Calculated properties

Task: estimate the N12 result for Y5Pd4In (P4/mmm) (remark: doubtful: it includes the strain energy of another functional's geometry).
Answer: formation energy per atom -0.74 eV/atom